First-principles data

Calculations on the reaction Si-O + HCl → Si-Cl + H-O of one molecule with one Si-O bond in SiO2 with an amorphous structure (single typical site: bond length 1.61 Å, Si under attack with 4 O neighbors, departing O with 2 Si neighbors and a bond angle of 158°) with r2SCAN on r2SCAN+rVV10 geometries (remark: the same calculation in r2SCAN+rVV10 missed its lab check on reaction energies; a learned potential made the glass) yield an energy of the product minus that of the free molecule plus the empty glass of 1.29 eV.

With r2SCAN on r2SCAN+rVV10 geometries, we obtain for the 180° domain wall on the (11-20) plane in wurtzite Zn0.917Mg0.083O (armchair inversion domain boundary, single random configuration of 240 sites) (remark: not checked against measurements) a γDW of 190 mJ/m² and an average domain wall migration barrier per unit area for a one-step advance of a flat wall of 129 mJ/m².

Calculations on the reaction Ru(dmbd)* → Ru(CH3C(CH)C(CH2)CH3)* + H* on Ru(10-15) (dmbd: 2,3-dimethylbutadiene) with optB88-vdW//rev-vdW-DF2 (remark: this method puts whole depositions too far uphill) yield a surface reaction energy ΔE, each adsorbate in its own cell of -0.11 eV.

Calculations on the gas-phase reaction MoCl4(NCMe)2 + H2 → MoHCl3(NCMe)2 + HCl (NCMe: acetonitrile) with r2SCAN-D4//PBE0-D3(BJ) (remark: not checked against measurements; oxidative addition wasn't searched) yield an apparent enthalpy barrier of the single step at 298 K, relative to infinitely separated reactants of 131.3 kJ mol⁻¹.

With r2SCAN with semicore states, we obtain for an In atom (bonded to 6 O at 2.10 to 2.30 Å) in amorphous In-Ga-O with In:Ga = 3:1 (sample 2, generated by quenching, no defect introduced) (remark: such values missed their lab check, which had only other elements; a learned potential made the glass) a ¹¹⁵In quadrupolar coupling constant C_Q of -182 MHz.

Calculations on SiBr2Cl(ads) → SiBr2(ads) + Cl(ads) on Si-terminated C54-phase TiSi2(111) with rev-vdW-DF2 (remark: not checked against measurements) yield a surface reaction energy ΔE, each adsorbate in its own cell of 0.07 eV.

Calculations on an O atom (bonded to 1 In, 1 Ga and 2 Zn; 2.90 Å from the defect) (the higher in coupling of 2 such) at interstitial H (charge -1; as H on metal; nearest metals Zn at 1.7 Å, Zn at 1.7 Å, Zn at 2.6 Å, Zn at 2.8 Å and Zn at 3.3 Å) in glassy InGaZnO4 with HSE06 on r2SCAN geometries (remark: such values missed their lab check; a learned potential made the glass; usually not the lowest form at this charge; includes a lasting rearrangement of the glass) yield a ¹⁷O NMR quadrupolar coupling parameter C_Q of 1.34 MHz.

With DFT (r2SCAN), we obtain for a suspended 1.01 nm diameter [100]-oriented nanowire of W (No. 229) (16 atoms in one repeat length) (remark: this method missed its lab check on elements' work functions) a work function Φ of 4.14 eV.

With hybrid DFT (HSE06), we obtain for substitutional Au in diamond cubic Si (charge 0, spin 1/2, about C1 symmetry, nucleus: Si with 3 Si at 2.30 to 2.36 Å and 1 Au at 2.38 Å, 3.95 Å from the atom with the most spin) (remark: not the lowest state that a search found; the ground state is unsure) a Voronoi atomic spin population ρ of 0.063 electrons, an integrated s spin density inside the atomic PAW sphere of 0.002 electrons, a site-projected net spin of p character (PAW sphere) of 0.021 electrons and a d-orbital spin population in the atom's PAW sphere of 0.003 electrons.

With ωB97M-V//ωB97X-D3(BJ), we obtain for the WH4⁺ + H + 2e⁻ channel in electron ionization of gaseous WH5 (remark: not checked against measurements) a thermochemical threshold at 0 K of 11.18 eV.

Calculations on CH3N(CH)CH2CN(CH)CH3 adsorbed on Al/Co-terminated CoAl(110) with RPBE//rev-vdW-DF2 (remark: the same calculation in rev-vdW-DF2 missed its lab check) yield an E_form (ref. CH4(g), NH3(g), H2(g)) of 9.46 eV.

With r2SCAN+rVV10, we obtain for wurtzite AlN with Y on 25% of the cation sites, with the dopants filling whole columns along c (stress-free, Al36Y12N48 cell) (remark: this method missed its lab check) an ε∞,⊥ of 5.01 and an extraordinary component of the high-frequency dielectric tensor, E ∥ c of 4.95.

Calculations on the vacancy-mediated Cu self-diffusion jump in CuAl2 (No. 140) (jump distance 4.24 Å, fractional displacement (-0.5, -0.5, 0)) with RPBE + a wind-force scattering model (remark: the same calculation in r2SCAN missed its lab check; the jump passes through an intermediate minimum) yield a wind effective valence times resistivity, K, with the current parallel to the atomic jump (negative sign for a wind force along the electron flow) of -99 uOhm cm.

Calculations on the HfF(NH2)⁺ + F + 2e⁻ channel in electron ionization of gaseous HfF2(NH2) with r2SCAN-D4//ωB97X-D3(BJ) (remark: not checked against measurements) yield a thermochemical threshold at 0 K of 13.70 eV.

With r2SCAN+rVV10, we obtain for the reaction O-H* + HfCl4 → O-HfCl3* + HCl (first ligand exchange) on hydroxylated MgO(111) at a bridging OH density of 13.1 nm⁻² (in-plane supercell area 0.91 nm²) a transition-state interatomic distance of the H–Cl bond made in the reaction of 1.45 Å, a transition-state interatomic distance of the Hf–O bond made in the reaction of 2.23 Å, a d(O–H) at the TS (bond cleaved) of 1.43 Å, a d(Hf–Cl) at the TS (bond cleaved) of 3.37 Å and a lower bound on the TS imaginary frequency of 295 1/cm.

Calculations on polar orthorhombic HfO2 (space group 29) with cation-site Gd at 12.5% and compensating O vacancies on 3.12% of the O sublattice (zero stress, single Hf28Gd4O62 SQS cell, homogeneous polarization switching with polar and spacer layers interchanged) with r2SCAN+rVV10 (remark: this method missed its lab check; real films switch at far lower fields) yield a forward intrinsic coercive field (maximum-slope estimate from the switching path) of 9.8 MV/cm and an intrinsic coercive field from max. dE/dP along the path, backward switching of 2.6 MV/cm.

With r2SCAN with semicore states, we obtain for an In atom (bonded to 6 O at 2.10 to 2.39 Å) in amorphous In-Ga-Zn-O (In:Ga:Zn = 4:2:3) (sample 1, generated by quenching, no defect introduced) (remark: such values missed their lab check, which had only other elements; a learned potential made the glass) a ¹¹⁵In quadrupolar coupling constant C_Q of -246 MHz.

With r2SCAN-D4/SMD//B3LYP-D4 with no outer waters, we obtain for the aqueous conversion of [Sn(HPO4)(OH)4(H2O)]²⁻ (octahedral, singlet, ligand bound by 1 phosphoryl O, protonated at phosphoryl O) to [Sn(H2PO4)(OH)5]²⁻ (octahedral, singlet, ligand bound by 1 phosphoryl O, protonated at phosphoryl O ×2) (balanced by liquid water; ligand, in any protonation state: phosphate) (remark: not checked against measurements) a change in standard Gibbs free energy at 25 °C of -0.7 kJ mol⁻¹.

With r2SCAN + Boltzmann transport with a constant mean free path, we obtain for Hf3Cu4Si2 (No. 189) (r²SCAN geometry) (remark: not checked against measurements) a transverse orbital magnetoresistance Δρ/ρ at Bλ = 100 T nm (averaged over three axes) of 2.4 %, a transverse orbital magnetoresistance Δρ/ρ at Bλ = 1000 T nm (averaged over three axes) of 60 %, a longitudinal orbital magnetoresistance Δρ/ρ at Bℓ = 100 T nm, averaged over three axes of 0.86 % and a longitudinal orbital magnetoresistance Δρ/ρ at Bℓ = 1000 T nm, averaged over three axes of 15 %.

With a collision-limit estimate on PBE0-D3(BJ), we obtain for the gas-phase reaction PCl2(OH) → PCl2 + OH (remark: not checked against measurements) an upper limit of log10 k∞ (k∞ in s⁻¹) at 200 °C of -25.0, an upper limit of log10 k∞ (k∞ in s⁻¹) at 300 °C of -17.5 and an upper limit of log10 k∞ (k∞ in s⁻¹) at 400 °C of -12.3.

With hybrid DFT (HSE06), we obtain for a Si vacancy near the interface of SiO2 on 4H-SiC(11-20) (4-fold C-coordinated site in 4H-SiC, 6.8 Å away from interface 2) (remark: one site in one model; the defect moves or rebonds away from this site) a total spin moment in charge state +2 of 0.00 μB and a minimum C–C distance across the vacancy (q = +2) of 1.51 Å.

With PBE0-D3(BJ)//ωB97X-D3(BJ), we obtain for the dissociation of PF2Br into PFBr and F in the gas phase (remark: not checked against measurements) a 0 K bond dissociation energy of 5.06 eV.

Calculations on an O atom (bonded to 2 In and 1 Ga; 3.99 Å from the defect) at an O vacancy (charge +2; the missing O was bonded to 1 In, 1 Ga and 2 Zn; nearest metals Zn at 2.1 Å, Zn at 2.1 Å, In at 2.4 Å, Ga at 2.6 Å and In at 3.0 Å) in amorphous In-Ga-Zn-O (In:Ga:Zn = 2:1:3) with DFT (r2SCAN) (remark: such values missed their lab check; a learned potential made the glass) yield a ¹⁷O NMR quadrupolar coupling parameter C_Q of 4.40 MHz and an EFG tensor asymmetry of 0.39.

Calculations on Si2H6 on defective single-layer MoS2 (unsupported), with 1 in 16 S sites of the top S layer vacant (undissociated, 0.72 molecules/nm²) with r2SCAN+rVV10 (remark: at best metastable, as a reacted form is lower in r2SCAN+rVV10) yield a shortest non-bonded adsorbate Si to surface S distance of 3.62 Å, a maximum change in Si–Si bond length upon adsorption of 0.005 Å and a largest change in d(Si–H) from the free to the adsorbed molecule of 0.002 Å.

Calculations on the gas-phase reaction Zn(SH)2⁻ → Zn(SH)⁻ + SH with ωB97M-V//ωB97X-D3(BJ) (remark: not checked against measurements) yield a 0 K dissociation energy of 2.49 eV.

Calculations on a surface Hf atom (bonded to 6 O, and to Ru of the adsorbate; 1.9 Å below the adsorbate-free surface's top heavy atom) beside the adsorbed product of the step O-H* + RuCp2 → O-Ru(C5H5)* + CpH on hydroxylated monoclinic HfO2(-111), with 2.3 terminal OH and 2.3 bridging OH per nm² (coverage 0.76 per nm²) with HSE06 ΔSCF on r2SCAN+rVV10 geometries (remark: its lab check passed, but had no case like this; the product may have lower forms; less sure for a transition metal in a compound) yield a Hf 4f7/2 core-level shift with respect to the substrate line of -0.29 eV.

With rev-vdW-DF2, we obtain for Hf(HCl)(NH)Cl2 adsorbed on HfN(100) exposing both Hf and N atoms a net atoms-in-molecules (AIM) charge of the adsorbate of -0.68 e, a work function change upon adsorption at one adsorbate per 1.03 nm² of 0.03 eV and a highest unscaled harmonic adsorbate frequency ω_max of 3436 1/cm.

Calculations on an O atom (neighbours Zn at 1.97 Å (which has 4 O), Zn at 2.03 Å (5 O), In at 2.18 Å (5 O), In at 2.26 Å (6 O); 2.44 Å from the defect) at interstitial H (charge 0; as H on metal; nearest metals Zn at 1.7 Å, Zn at 1.8 Å, In at 2.3 Å, In at 2.7 Å and Zn at 3.5 Å) in amorphous In-Zn oxide (In:Zn = 1:2) with DFT (r2SCAN) (remark: a learned potential made the glass; this form is never the stable one in HSE06) yield a local s spin magnetization inside the PAW sphere of 0.003 electrons and a spin-up minus spin-down p occupancy of the atom's PAW sphere of 0.069 electrons.

With HSE06//r2SCAN+rVV10, we obtain for a restructured, hydroxylated h-La2O3(0001) surface bearing OH, after OH-to-Br exchange at 10.0 sites per nm² (1.20 nm² slab cell) (remark: a rebuilt layer, which a real surface needn't reach) an E_vac(modified) − E_vac(unmodified), each relative to the potential deep in the slab of 2.32 eV.

With DD-RSH-CAM, we obtain for an interstitial Co atom in polar orthorhombic ZrO2 (remark: a lower state may be missing; less sure for a partly filled d or f shell; this method missed its lab check) a (0/−1) charge transition level above the VBM of 6.07 eV and a (0/−1) charge transition level below the CBM of 0.40 eV.

With transition-state theory on r2SCAN+rVV10, we obtain for the reaction O-H* + WCl5 → O-WCl4* + HCl at a full inhibitor layer of acetylacetone (enol) (bound by Hacac + OH* → C5H7O2* + H2O; 3.6 per nm²), less one molecule per cell, on amorphous Al2O3 with 7.2 OH per 100 Å² of surface (1.11 nm² periodic slab, gas held at 10 Pa) (remark: not checked against measurements; a product has no bond to the surface, and might desorb; a surface atom is drawn up, over an unknown barrier; from a constrained structure, not a true saddle; one patch of a glass that a learned potential made; the slab has a lower form; the top may be a constrained point on the way into the layer; with estimated vibrations) a log10 of the rate constant of the reverse reaction in s⁻¹ at 400 °C of 3.7.

Calculations on the third transition state in the aqueous cleavage of the Ge-Ge bond of Ge(GeH3)2(OH)-GeH3 (a cluster model of germanium) by OH⁻ (3 further explicit waters, etchant at 1 mol/L, associative path; at this point: H transfer) with ωB97M-V/SMD//B3LYP-D4 yield a central Ge atomic charge (IAO) of 0.90 e and a net atomic charge of the leaving Ge from IAO population analysis of -0.05 e.